Computed values

r2SCAN+D3(BJ) predicts that an oxygen-on-fluorine substitution (OF) (site 1 of 2) in monoclinic MgMoF6 [C2/m] (1 of 24 replaced) has a lattice constant a of 4.994 Å, a lattice constant b of 8.262 Å, a lattice constant c of 4.994 Å, a mean distance from the doped site to its 2 nearest neighbours of 1.873 Å and a change in volume per atom of -0.137 %.